Relaxed structures from a DFT study of P substituting for Si at the coincidence interface of tetragonal MoSi2(110) with β-Si3N4(0001)

They can include metastable forms and reference structures, such as a clean host or a free molecule. Learned potentials proposed many of the starting structures, and made any amorphous part.

A periodic cell (Mo18N32PSi59), relaxed in r2SCAN with the first 23 atoms held:
110
Lattice="6.7653 3.9183 0 -6.7868 3.9183 0 -1.0811 -1.0037 25.6823" pbc="T T T"
Si 0.941 5.972 0.062
Si -1.413 4.756 0.24
Mo -3.772 3.502 0.374
Si 0.759 0.897 0.512
Mo 5.305 3.437 0.501
Si 3.086 4.744 0.546
Mo 0.748 3.453 0.586
N -0.237 2.461 22.421
N 4.633 2.502 22.407
N -4.623 2.764 22.398
Si 1.504 2.248 22.485
Si 3.913 4.116 22.478
Si 1.093 5.274 22.542
N 2.167 3.876 22.606
N -2.298 1.153 23.783
N 2.047 1.276 23.806
Si -4.085 3.576 23.821
Si -1.153 2.476 23.9
N -2.33 3.887 23.904
Si -1.728 5.633 23.895
N 0.05 5.395 23.954
Si -2.576 1.001 25.525
Si 1.743 1.267 25.553
Si -0.362 0.16 2.648
Si -4.862 2.791 2.646
Si -2.622 4.085 2.563
Mo -2.609 1.488 2.731
Mo 1.914 1.464 2.725
Si -0.362 2.774 2.701
Si 4.172 2.763 2.656
Si 1.913 4.081 2.697
Mo -0.354 5.39 2.706
Si 0.815 0.806 4.908
Si -1.462 2.112 4.947
Si 3.059 2.107 4.93
Mo -3.715 3.421 4.942
Mo 5.314 3.416 4.946
Si -1.455 4.73 4.902
Si 3.061 4.731 4.916
Si 0.781 6.025 4.918
Mo 0.796 3.418 4.96
Si -0.314 0.13 7.207
Mo -2.563 1.435 7.179
Mo 1.954 1.452 7.171
Si -4.826 2.75 7.184
Si -0.295 2.761 7.201
Si 4.209 2.758 7.179
Si -2.576 4.054 7.2
Si 1.932 4.055 7.223
Mo -0.317 5.37 7.182
Si 0.842 0.772 9.418
Si -1.416 2.106 9.423
Si 3.091 2.076 9.447
Mo -3.667 3.389 9.379
Mo 0.828 3.403 9.436
Mo 5.368 3.396 9.442
Si -1.398 4.712 9.488
Si 3.081 4.699 9.47
Si 0.828 5.995 9.541
Mo 1.938 1.37 11.542
P -0.286 0.145 11.586
Mo -2.521 1.337 11.558
Si -2.558 3.969 11.612
Mo -0.351 5.443 11.743
Si 1.963 4.004 11.871
Si 4.12 2.555 11.967
Si -0.407 2.679 12.192
Si -4.593 2.829 12.233
N 4.676 2.566 13.748
N 2.144 3.891 13.832
Si 3.976 4.249 13.828
Si 1.503 2.168 13.868
N -0.223 2.486 13.942
N -4.812 2.738 13.98
Si 0.959 5.247 13.951
N -2.42 3.889 15.122
Si -1.734 5.514 15.192
N -2.345 1.07 15.326
N 1.959 1.373 15.34
Si -1.324 2.507 15.26
Si -4.168 3.665 15.266
N -0.002 5.267 15.373
Si 1.418 2.268 16.729
N -0.343 2.456 16.72
N 4.609 2.46 16.673
N -4.667 2.835 16.728
N 2.128 3.894 16.686
Si 3.893 4.082 16.717
Si 1.067 5.312 16.755
Si -1.333 2.454 18.148
Si -4.151 3.698 18.144
N -2.387 3.885 18.12
Si -1.675 5.509 18.122
N -2.356 1.004 18.157
N 1.907 1.398 18.163
N 0.089 5.332 18.191
Si 1.434 2.262 19.601
N -0.331 2.438 19.581
N 4.646 2.454 19.572
N -4.647 2.841 19.58
N 2.147 3.884 19.623
Si 3.912 4.072 19.596
Si 1.094 5.312 19.625
N -2.34 1.017 21.017
N 1.948 1.388 21.022
Si -1.301 2.452 21.029
Si -4.121 3.685 21.004
Si -1.649 5.508 21.014
N -2.359 3.881 21.062
N 0.11 5.314 21.071

A periodic cell (Mo18N32PSi59), relaxed in r2SCAN with the first 23 atoms held:
110
Lattice="6.7653 3.9183 0 -6.7868 3.9183 0 -1.0811 -1.0037 25.6823" pbc="T T T"
Si 0.941 5.972 0.062
Si -1.413 4.756 0.24
Mo -3.772 3.502 0.374
Si 0.759 0.897 0.512
Mo 5.305 3.437 0.501
Si 3.086 4.744 0.546
Mo 0.748 3.453 0.586
N -0.237 2.461 22.421
N 4.633 2.502 22.407
N -4.623 2.764 22.398
Si 1.504 2.248 22.485
Si 3.913 4.116 22.478
Si 1.093 5.274 22.542
N 2.167 3.876 22.606
N -2.298 1.153 23.783
N 2.047 1.276 23.806
Si -4.085 3.576 23.821
Si -1.153 2.476 23.9
N -2.33 3.887 23.904
Si -1.728 5.633 23.895
N 0.05 5.395 23.954
Si -2.576 1.001 25.525
Si 1.743 1.267 25.553
Si -2.639 4.098 2.571
Si -0.38 0.176 2.654
Mo -2.629 1.501 2.743
Mo 1.895 1.478 2.735
Si -4.879 2.806 2.654
Si -0.379 2.791 2.708
Si 4.155 2.78 2.663
Si 1.894 4.097 2.704
Mo -0.372 5.403 2.718
Si 0.783 0.835 4.918
Si 3.027 2.135 4.943
Si -1.486 4.758 4.916
Si 3.03 4.761 4.931
Si 0.748 6.05 4.931
Si -1.496 2.14 4.964
Mo -3.747 3.449 4.96
Mo 0.765 3.443 4.976
Mo 5.281 3.446 4.962
Si -0.36 0.167 7.22
Mo -2.61 1.48 7.214
Mo 1.91 1.484 7.196
Si -4.873 2.791 7.192
Si -0.34 2.799 7.215
Si 4.176 2.803 7.194
Si -2.624 4.09 7.221
Si 1.888 4.096 7.244
Mo -0.358 5.412 7.202
Si 0.791 0.824 9.435
Si 3.039 2.16 9.418
Mo -3.716 3.461 9.45
Mo 0.77 3.461 9.449
Si -1.476 2.13 9.481
Mo 5.29 3.443 9.474
Si -1.45 4.747 9.475
Si 3.025 4.778 9.522
Si 0.755 6.043 9.573
Mo 1.944 1.448 11.536
Si -0.402 0.345 11.612
P -2.639 4.063 11.593
Mo -2.67 1.527 11.662
Si 1.924 3.965 11.82
Mo -0.389 5.417 11.77
Si 4.146 2.662 11.884
Si -0.433 2.785 12.244
Si -5.133 3.032 12.194
N 4.72 2.562 13.711
Si 4.015 4.206 13.846
Si 1.53 2.168 13.857
N -4.628 2.677 13.857
N 2.194 3.877 13.859
Si 1.031 5.212 13.906
N -0.18 2.506 13.978
N -2.354 3.891 15.123
Si -4.09 3.652 15.225
Si -1.674 5.518 15.163
N -2.298 1.058 15.323
N 1.983 1.337 15.314
Si -1.275 2.499 15.276
N 0.069 5.32 15.328
Si 1.455 2.244 16.718
N -0.304 2.446 16.73
N 4.649 2.45 16.651
N -4.607 2.818 16.687
N 2.163 3.874 16.675
Si 3.929 4.069 16.713
Si 1.112 5.306 16.733
Si -4.115 3.684 18.127
N -2.354 3.875 18.111
Si -1.644 5.5 18.109
N -2.33 0.994 18.152
N 1.935 1.38 18.154
Si -1.304 2.444 18.151
N 0.123 5.33 18.165
Si 1.453 2.25 19.596
N -0.311 2.429 19.583
N 4.667 2.446 19.558
N -4.625 2.832 19.565
N 2.164 3.874 19.612
Si 3.929 4.063 19.591
Si 1.113 5.304 19.616
N -2.333 1.012 21.012
N 1.957 1.383 21.02
Si -1.292 2.447 21.028
Si -4.112 3.679 21.001
Si -1.641 5.506 21.012
N -2.35 3.877 21.055
N 0.121 5.312 21.059

A periodic cell (Mo18N32PSi59), relaxed in r2SCAN with the first 23 atoms held:
110
Lattice="6.7653 3.9183 0 -6.7868 3.9183 0 -1.0811 -1.0037 25.6823" pbc="T T T"
Si 0.941 5.972 0.062
Si -1.413 4.756 0.24
Mo -3.772 3.502 0.374
Si 0.759 0.897 0.512
Mo 5.305 3.437 0.501
Si 3.086 4.744 0.546
Mo 0.748 3.453 0.586
N -0.237 2.461 22.421
N 4.633 2.502 22.407
N -4.623 2.764 22.398
Si 1.504 2.248 22.485
Si 3.913 4.116 22.478
Si 1.093 5.274 22.542
N 2.167 3.876 22.606
N -2.298 1.153 23.783
N 2.047 1.276 23.806
Si -4.085 3.576 23.821
Si -1.153 2.476 23.9
N -2.33 3.887 23.904
Si -1.728 5.633 23.895
N 0.05 5.395 23.954
Si -2.576 1.001 25.525
Si 1.743 1.267 25.553
Si -0.362 0.16 2.64
Si -4.863 2.791 2.632
Si 4.171 2.763 2.644
Si -2.621 4.086 2.553
Mo -2.609 1.488 2.723
Mo 1.915 1.465 2.716
Si -0.363 2.773 2.69
Si 1.914 4.083 2.689
Mo -0.354 5.391 2.695
Si 0.814 0.81 4.888
Si -1.461 2.114 4.935
Si 3.06 2.109 4.914
Mo -3.712 3.425 4.922
Mo 0.795 3.419 4.946
Mo 5.315 3.416 4.933
Si -1.456 4.729 4.878
Si 3.064 4.733 4.9
Si 0.779 6.024 4.896
Si -4.817 2.756 7.12
Si -0.316 0.147 7.179
Mo -2.568 1.443 7.161
Mo 1.955 1.443 7.151
Si -0.302 2.76 7.187
Si 4.216 2.756 7.16
Si 1.948 4.044 7.186
Si -2.581 4.052 7.18
Mo -0.298 5.375 7.174
Si 0.832 0.801 9.421
Si 3.096 2.101 9.403
Mo -3.708 3.381 9.358
Mo 0.826 3.421 9.363
Mo 5.38 3.383 9.365
Si -1.454 4.687 9.431
P 0.808 5.98 9.429
Si -1.439 2.079 9.452
Si 3.097 4.686 9.49
Mo 1.968 1.427 11.525
Mo -0.191 5.366 11.545
Si -0.398 0.191 11.588
Mo -2.623 1.41 11.625
Si -2.557 3.994 11.557
Si 2.001 3.883 11.881
Si 4.346 2.43 12.199
Si -0.407 2.72 12.172
Si -5.059 3.077 12.297
Si 1.468 2.153 13.867
N -0.262 2.483 13.932
N 2.061 3.894 13.853
Si 3.856 4.24 13.929
Si 0.878 5.246 13.899
N 4.462 2.61 13.966
N -4.743 2.685 13.959
N -2.428 3.909 15.152
N 1.905 1.342 15.337
Si -1.342 2.522 15.271
Si -4.164 3.659 15.276
Si -1.774 5.544 15.27
N -2.394 1.112 15.371
N -0.028 5.323 15.365
Si 1.399 2.26 16.731
N -0.358 2.465 16.725
N 4.588 2.475 16.743
N -4.672 2.829 16.73
N 2.107 3.89 16.69
Si 1.048 5.317 16.746
Si 3.871 4.095 16.754
Si -4.159 3.697 18.149
N -2.396 3.89 18.136
N -2.369 1.016 18.183
N 1.893 1.393 18.164
Si -1.343 2.462 18.159
N 0.083 5.331 18.195
Si -1.682 5.513 18.159
Si 1.429 2.261 19.603
N -0.334 2.442 19.586
N 4.644 2.458 19.598
N -4.653 2.84 19.584
N 2.145 3.882 19.628
Si 3.908 4.073 19.613
Si 1.092 5.309 19.627
N -2.342 1.022 21.025
N 1.946 1.387 21.022
Si -1.302 2.454 21.034
Si -4.123 3.685 21.006
Si -1.648 5.505 21.026
N -2.361 3.881 21.068
N 0.11 5.311 21.074

A periodic cell (Mo18N32PSi59), relaxed in r2SCAN with the first 23 atoms held:
110
Lattice="6.7653 3.9183 0 -6.7868 3.9183 0 -1.0811 -1.0037 25.6823" pbc="T T T"
Si 0.941 5.972 0.062
Si -1.413 4.756 0.24
Mo -3.772 3.502 0.374
Si 0.759 0.897 0.512
Mo 5.305 3.437 0.501
Si 3.086 4.744 0.546
Mo 0.748 3.453 0.586
N -0.237 2.461 22.421
N 4.633 2.502 22.407
N -4.623 2.764 22.398
Si 1.504 2.248 22.485
Si 3.913 4.116 22.478
Si 1.093 5.274 22.542
N 2.167 3.876 22.606
N -2.298 1.153 23.783
N 2.047 1.276 23.806
Si -4.085 3.576 23.821
Si -1.153 2.476 23.9
N -2.33 3.887 23.904
Si -1.728 5.633 23.895
N 0.05 5.395 23.954
Si -2.576 1.001 25.525
Si 1.743 1.267 25.553
Si -0.366 0.16 2.647
Si -4.866 2.791 2.643
Si -2.625 4.085 2.562
Mo -2.614 1.488 2.734
Mo 1.91 1.463 2.727
Si -0.367 2.773 2.696
Si 4.168 2.764 2.652
Si 1.909 4.082 2.696
Mo -0.359 5.391 2.709
Si 0.808 0.808 4.905
Si -1.469 2.114 4.947
Si 3.053 2.108 4.926
Mo -3.72 3.42 4.946
Mo 5.306 3.421 4.948
Si -1.462 4.73 4.902
Si 3.057 4.735 4.915
Si 0.773 6.025 4.913
Mo 0.787 3.417 4.957
Si -0.327 0.133 7.206
Mo -2.583 1.431 7.205
Mo 1.945 1.451 7.172
Si 4.209 2.748 7.173
Si -4.845 2.761 7.172
Si -0.304 2.763 7.204
Si -2.586 4.05 7.202
Si 1.92 4.056 7.188
Mo -0.324 5.371 7.18
Si 0.837 0.789 9.421
Si 3.097 2.063 9.43
Mo -3.68 3.365 9.373
Mo 0.85 3.429 9.399
Mo 5.312 3.403 9.413
Si -1.377 2.124 9.464
Si -1.398 4.705 9.487
P 3.094 4.723 9.466
Si 0.791 6.021 9.558
Mo -2.593 1.371 11.535
Mo 1.954 1.419 11.529
Si -0.261 0.15 11.594
Si -2.591 3.968 11.615
Mo -0.332 5.389 11.747
Si 1.948 3.979 11.9
Si 4.166 2.564 11.951
Si -0.423 2.594 12.207
Si -4.735 2.906 12.233
N 4.71 2.576 13.741
Si 3.995 4.253 13.819
Si 1.519 2.168 13.871
N 2.17 3.884 13.857
N -0.207 2.494 13.958
N -4.799 2.732 13.987
Si 0.985 5.23 13.963
N -2.408 3.893 15.123
Si -1.717 5.517 15.19
N -2.331 1.073 15.322
N 1.97 1.37 15.342
Si -1.311 2.512 15.269
Si -4.155 3.663 15.27
N 0.012 5.264 15.377
Si 1.429 2.267 16.732
N -0.332 2.459 16.727
N 4.621 2.463 16.67
N -4.655 2.833 16.731
N 2.139 3.894 16.691
Si 3.904 4.085 16.714
Si 1.078 5.312 16.76
Si -4.142 3.698 18.148
N -2.38 3.886 18.121
Si -1.668 5.51 18.122
N -2.348 1.005 18.156
N 1.915 1.398 18.166
Si -1.326 2.455 18.152
N 0.096 5.333 18.192
Si 1.439 2.263 19.603
N -0.326 2.439 19.585
N 4.65 2.455 19.57
N -4.642 2.841 19.582
N 2.151 3.885 19.624
Si 3.916 4.072 19.595
Si 1.098 5.312 19.628
N -2.338 1.017 21.017
N 1.951 1.388 21.023
Si -1.299 2.452 21.03
Si -4.118 3.686 21.006
Si -1.647 5.508 21.014
N -2.357 3.882 21.062
N 0.112 5.315 21.071

A periodic cell (Mo18N32PSi59), relaxed in r2SCAN with the first 23 atoms held:
110
Lattice="6.7653 3.9183 0 -6.7868 3.9183 0 -1.0811 -1.0037 25.6823" pbc="T T T"
Si 0.941 5.972 0.062
Si -1.413 4.756 0.24
Mo -3.772 3.502 0.374
Si 0.759 0.897 0.512
Mo 5.305 3.437 0.501
Si 3.086 4.744 0.546
Mo 0.748 3.453 0.586
N -0.237 2.461 22.421
N 4.633 2.502 22.407
N -4.623 2.764 22.398
Si 1.504 2.248 22.485
Si 3.913 4.116 22.478
Si 1.093 5.274 22.542
N 2.167 3.876 22.606
N -2.298 1.153 23.783
N 2.047 1.276 23.806
Si -4.085 3.576 23.821
Si -1.153 2.476 23.9
N -2.33 3.887 23.904
Si -1.728 5.633 23.895
N 0.05 5.395 23.954
Si -2.576 1.001 25.525
Si 1.743 1.267 25.553
Si -4.884 2.806 2.649
Si -2.643 4.099 2.569
Si -0.384 0.176 2.651
Mo -2.634 1.502 2.742
Mo 1.891 1.477 2.736
Si -0.384 2.791 2.701
Si 4.151 2.78 2.657
Si 1.89 4.098 2.702
Mo -0.376 5.403 2.719
Si 0.775 0.835 4.913
Si 3.018 2.135 4.938
Si -1.492 4.759 4.91
Si 3.025 4.763 4.925
Si 0.741 6.051 4.927
Si -1.502 2.14 4.958
Mo 0.758 3.441 4.975
Mo 5.276 3.447 4.957
Mo -3.756 3.451 4.961
Si -0.375 0.166 7.216
Mo -2.619 1.48 7.207
Mo 1.915 1.495 7.218
Si -4.878 2.798 7.193
Si -0.35 2.796 7.212
Si 4.167 2.806 7.163
Si -2.624 4.081 7.207
Si 1.875 4.112 7.224
Mo -0.373 5.411 7.201
Si 0.723 0.802 9.426
P 3.003 2.135 9.426
Mo 0.784 3.446 9.416
Mo -3.749 3.482 9.421
Si -1.507 2.135 9.496
Mo 5.248 3.429 9.451
Si -1.443 4.735 9.481
Si 3 4.791 9.509
Si 0.746 6.043 9.555
Mo 1.903 1.49 11.495
Si -0.422 0.321 11.598
Si -2.588 4.053 11.598
Mo -2.687 1.471 11.658
Si 1.904 3.978 11.821
Mo -0.355 5.446 11.755
Si 4.142 2.616 11.952
Si -5.098 3.104 12.215
Si -0.488 2.785 12.267
N 4.718 2.569 13.745
Si 1.529 2.168 13.848
N -4.604 2.682 13.86
N 2.193 3.876 13.87
Si 4.012 4.211 13.862
Si 1.046 5.222 13.902
N -0.18 2.501 13.984
N -2.343 3.896 15.128
Si -4.079 3.658 15.234
Si -1.662 5.523 15.178
N -2.298 1.065 15.336
N 1.988 1.338 15.309
Si -1.269 2.499 15.285
N 0.082 5.328 15.327
Si 1.463 2.245 16.718
N -0.296 2.448 16.736
N 4.658 2.453 16.662
N -4.598 2.82 16.691
N 2.171 3.874 16.681
Si 3.934 4.071 16.721
Si 1.12 5.307 16.735
Si -4.109 3.685 18.131
N -2.348 3.876 18.114
Si -1.637 5.501 18.116
N -2.325 0.996 18.158
N 1.942 1.381 18.155
Si -1.298 2.445 18.156
N 0.129 5.331 18.166
Si 1.458 2.251 19.596
N -0.306 2.43 19.587
N 4.671 2.447 19.561
N -4.621 2.833 19.567
N 2.169 3.874 19.615
Si 3.933 4.064 19.595
Si 1.117 5.305 19.618
N -2.33 1.013 21.014
N 1.96 1.383 21.021
Si -1.29 2.448 21.03
Si -4.11 3.679 21.003
Si -1.639 5.506 21.014
N -2.348 3.877 21.056
N 0.122 5.312 21.059

A periodic cell (Mo18N32PSi59), relaxed in r2SCAN with the first 23 atoms held:
110
Lattice="6.7653 3.9183 0 -6.7868 3.9183 0 -1.0811 -1.0037 25.6823" pbc="T T T"
Si 0.941 5.972 0.062
Si -1.413 4.756 0.24
Mo -3.772 3.502 0.374
Si 0.759 0.897 0.512
Mo 5.305 3.437 0.501
Si 3.086 4.744 0.546
Mo 0.748 3.453 0.586
N -0.237 2.461 22.421
N 4.633 2.502 22.407
N -4.623 2.764 22.398
Si 1.504 2.248 22.485
Si 3.913 4.116 22.478
Si 1.093 5.274 22.542
N 2.167 3.876 22.606
N -2.298 1.153 23.783
N 2.047 1.276 23.806
Si -4.085 3.576 23.821
Si -1.153 2.476 23.9
N -2.33 3.887 23.904
Si -1.728 5.633 23.895
N 0.05 5.395 23.954
Si -2.576 1.001 25.525
Si 1.743 1.267 25.553
Si -0.367 0.159 2.647
Si -4.867 2.79 2.643
Si -2.626 4.083 2.563
Mo -2.615 1.486 2.734
Mo 1.909 1.461 2.727
Si -0.367 2.772 2.697
Si 4.168 2.761 2.651
Si 1.908 4.081 2.695
Mo -0.36 5.389 2.709
Si 0.808 0.804 4.904
Si -1.472 2.11 4.947
Si 3.052 2.106 4.929
Mo -3.723 3.417 4.947
Mo 5.303 3.418 4.949
Si -1.462 4.728 4.9
Si 3.053 4.73 4.914
Si 0.773 6.022 4.917
Mo 0.79 3.416 4.958
Si -0.314 0.116 7.194
Mo -2.559 1.442 7.207
Mo 1.94 1.446 7.173
Si -4.835 2.744 7.186
Si -0.306 2.76 7.177
Si 4.203 2.761 7.184
Si -2.591 4.066 7.189
Si 1.918 4.05 7.221
Mo -0.327 5.364 7.181
Si 0.845 0.757 9.423
P -1.46 2.07 9.438
Si 3.08 2.081 9.428
Mo -3.653 3.377 9.371
Mo 0.785 3.385 9.408
Mo 5.336 3.411 9.415
Si -1.419 4.72 9.486
Si 3.012 4.675 9.471
Si 0.799 5.991 9.564
Mo -2.564 1.382 11.528
Mo 1.956 1.409 11.531
Si -0.23 0.116 11.609
Si -2.589 3.995 11.621
Mo -0.346 5.382 11.756
Si 4.166 2.589 11.942
Si 1.965 3.998 11.87
Si -0.396 2.568 12.217
Si -4.689 2.889 12.236
N 4.712 2.584 13.736
N 2.178 3.892 13.848
Si 3.999 4.266 13.814
Si 1.535 2.179 13.872
N -0.193 2.506 13.964
N -4.796 2.735 13.989
Si 0.989 5.233 13.962
N -2.403 3.898 15.121
Si -1.714 5.523 15.187
N -2.324 1.08 15.321
N 1.978 1.376 15.342
Si -1.305 2.519 15.27
Si -4.151 3.667 15.269
N 0.015 5.269 15.376
Si 1.434 2.272 16.732
N -0.328 2.463 16.728
N 4.625 2.468 16.668
N -4.652 2.838 16.731
N 2.143 3.899 16.689
Si 3.909 4.09 16.712
Si 1.081 5.316 16.759
Si -4.139 3.702 18.148
N -2.377 3.889 18.12
Si -1.665 5.514 18.12
N -2.345 1.008 18.156
N 1.918 1.401 18.166
Si -1.323 2.458 18.152
N 0.099 5.337 18.191
Si 1.441 2.265 19.603
N -0.324 2.441 19.586
N 4.652 2.457 19.57
N -4.64 2.844 19.581
N 2.153 3.887 19.624
Si 3.918 4.075 19.594
Si 1.1 5.315 19.627
N -2.338 1.018 21.017
N 1.952 1.389 21.023
Si -1.298 2.453 21.03
Si -4.117 3.687 21.006
Si -1.646 5.51 21.013
N -2.356 3.883 21.062
N 0.113 5.316 21.071

A periodic cell (Mo18N32PSi59), relaxed in r2SCAN with the first 23 atoms held:
110
Lattice="6.7653 3.9183 0 -6.7868 3.9183 0 -1.0811 -1.0037 25.6823" pbc="T T T"
Si 0.941 5.972 0.062
Si -1.413 4.756 0.24
Mo -3.772 3.502 0.374
Si 0.759 0.897 0.512
Mo 5.305 3.437 0.501
Si 3.086 4.744 0.546
Mo 0.748 3.453 0.586
N -0.237 2.461 22.421
N 4.633 2.502 22.407
N -4.623 2.764 22.398
Si 1.504 2.248 22.485
Si 3.913 4.116 22.478
Si 1.093 5.274 22.542
N 2.167 3.876 22.606
N -2.298 1.153 23.783
N 2.047 1.276 23.806
Si -4.085 3.576 23.821
Si -1.153 2.476 23.9
N -2.33 3.887 23.904
Si -1.728 5.633 23.895
N 0.05 5.395 23.954
Si -2.576 1.001 25.525
Si 1.743 1.267 25.553
Si -0.351 0.161 2.637
Si -4.852 2.792 2.632
Si 4.181 2.763 2.645
Si -2.61 4.087 2.55
Mo -2.596 1.491 2.715
Mo 1.927 1.467 2.707
Si -0.352 2.774 2.693
Si 1.925 4.083 2.686
Mo -0.342 5.394 2.686
Si 0.833 0.809 4.883
Si -1.441 2.114 4.929
Si 3.079 2.11 4.909
Mo -3.697 3.424 4.914
Mo 0.816 3.418 4.936
Mo 5.334 3.418 4.921
Si -1.437 4.729 4.876
Si 3.08 4.733 4.896
Si 0.801 6.026 4.892
Mo -2.54 1.444 7.143
Mo 1.98 1.45 7.14
Si -4.8 2.749 7.145
Si 4.239 2.759 7.147
Mo -0.285 5.363 7.14
Si -0.279 0.14 7.177
Si -0.273 2.759 7.183
Si -2.55 4.052 7.167
Si 1.962 4.054 7.195
Mo -3.642 3.377 9.345
Mo 5.406 3.4 9.333
Si 0.908 0.782 9.433
Si -1.385 2.077 9.416
Si 3.138 2.09 9.379
Mo 0.859 3.393 9.403
Si -1.409 4.72 9.43
Si 0.858 5.999 9.433
Si 3.124 4.683 9.458
Si -0.233 0.105 11.573
Mo -2.526 1.284 11.581
Mo 2.091 1.441 11.561
Si -2.504 3.802 11.553
Mo -0.288 5.347 11.581
Si 1.897 4.092 11.884
Si -0.357 2.609 12.128
Si -4.827 2.884 12.192
P -2.461 5.984 12.412
N 1.982 3.914 13.844
Si 1.431 2.166 13.877
N -0.308 2.433 13.906
Si 3.779 4.227 13.907
Si 0.771 5.283 13.91
N 4.367 2.557 14.034
N -4.861 2.71 13.951
N -2.481 3.872 15.151
N 1.872 1.343 15.338
Si -1.387 2.481 15.251
Si -4.233 3.64 15.255
Si -1.824 5.493 15.335
N -2.438 1.07 15.359
N -0.087 5.296 15.404
Si 1.361 2.248 16.73
N -0.399 2.442 16.71
N -4.716 2.82 16.728
N 2.068 3.877 16.695
N 4.541 2.456 16.775
Si 3.829 4.079 16.758
Si 1.013 5.303 16.759
Si -4.188 3.687 18.142
N -2.423 3.879 18.139
N -2.397 1.005 18.18
N 1.863 1.383 18.162
Si -1.371 2.449 18.154
N 0.057 5.319 18.213
Si -1.707 5.499 18.182
Si 1.411 2.253 19.601
N -0.352 2.435 19.579
N 4.626 2.452 19.612
N -4.668 2.833 19.584
N 2.128 3.874 19.631
Si 3.891 4.067 19.617
Si 1.077 5.302 19.633
N -2.35 1.02 21.024
N 1.936 1.383 21.021
Si -1.309 2.451 21.034
Si -4.13 3.682 21.003
Si -1.654 5.5 21.033
N -2.367 3.878 21.069
N 0.102 5.306 21.082

A slab (Mo18N32PSi59), relaxed in r2SCAN with the first 23 atoms held:
110
Lattice="6.7653 3.9183 0 -6.7868 3.9183 0 0 0 36.77" pbc="T T F"
N -0.237 2.461 15.292
N -4.623 2.764 15.269
Si 3.913 4.116 15.349
N -2.154 6.42 15.278
Si 1.504 2.248 15.356
Si 1.093 5.274 15.412
N 2.167 3.876 15.477
N 2.047 1.276 16.677
Si -4.085 3.576 16.692
N 4.467 5.071 16.654
Si -1.153 2.476 16.771
N -2.33 3.887 16.775
N 0.05 5.395 16.824
Si -1.728 5.633 16.766
Si 1.743 1.267 18.424
Si 4.189 4.919 18.395
Si -0.14 4.968 18.615
Si -2.494 3.752 18.793
Mo 1.912 6.416 18.927
Mo -0.333 2.449 19.139
Si 2.005 3.74 19.099
Si 6.443 3.812 19.066
Mo -2.563 6.351 19.054
N 2.17 3.866 6.5
N -0.3 2.463 6.701
N -4.592 2.794 6.701
N -2.159 6.349 6.705
Si 1.284 2.416 6.936
Si 3.869 3.822 6.937
Si 1.354 5.357 6.943
Si -1.312 2.446 8.047
Si -4.104 3.682 8.045
Si -1.638 5.48 8.049
N 1.978 1.416 8.139
N -2.352 3.869 8.074
N 4.381 4.925 8.139
N 0.143 5.255 8.147
N 2.169 3.867 9.544
Si 1.425 2.24 9.605
N -0.336 2.396 9.564
N -4.633 2.862 9.565
Si 3.951 4.034 9.605
Si 1.13 5.324 9.615
N -2.08 6.352 9.567
N 1.94 1.386 11.026
Si -1.308 2.441 11.003
Si -4.11 3.687 10.999
N -2.351 3.87 11.019
N 4.431 4.91 11.023
N 0.136 5.306 11.042
Si -1.631 5.486 11.005
N -0.31 2.424 12.445
N -4.625 2.834 12.441
N -2.108 6.364 12.445
Si 1.454 2.251 12.468
N 2.172 3.87 12.489
Si 3.937 4.058 12.466
Si 1.123 5.301 12.491
N 1.959 1.383 13.893
Si -1.289 2.448 13.893
Si -4.109 3.679 13.872
N -2.347 3.876 13.938
N 4.435 4.932 13.885
N 0.124 5.306 13.933
Si -1.637 5.502 13.89
Si -3.728 3.094 21.124
Si 5.297 3.089 21.207
Si -3.718 5.695 21.208
Si 0.799 5.722 21.2
Mo 0.807 0.472 21.292
Si -1.466 1.788 21.251
Si 0.805 3.095 21.254
Mo -1.461 4.4 21.276
Mo 3.047 4.416 21.297
Si 1.935 1.135 23.495
Mo -0.325 2.441 23.531
Mo 4.189 2.445 23.526
Si -2.577 3.757 23.454
Si 1.942 3.759 23.47
Si 6.459 3.754 23.467
Si -0.344 5.051 23.476
Si 4.179 5.055 23.508
Mo 1.926 6.365 23.519
Si -3.719 3.095 25.744
Si 0.803 5.716 25.748
Mo 0.813 0.488 25.771
Si -1.44 1.798 25.758
Si 3.075 1.794 25.756
Si 0.804 3.098 25.751
Si 5.318 3.091 25.753
Mo -1.454 4.404 25.768
Mo 3.059 4.403 25.774
Si 1.921 1.134 28.042
Mo -0.334 2.438 28.021
Mo 4.196 2.44 28.017
Si -2.581 3.759 28.027
Si 1.961 3.768 28.042
Si 6.459 3.75 28.03
Si -0.342 5.042 28.039
Si 4.181 5.053 28.021
Mo 1.922 6.365 28.014
Mo 0.759 0.529 30.178
Si 0.859 3.124 30.244
Mo -1.444 4.336 30.177
Mo 3.121 4.439 30.187
P -1.37 1.843 30.27
Si 3.114 1.818 30.307
Si -3.793 3.119 30.303
Si 0.842 5.742 30.302
Si -1.483 6.926 30.307
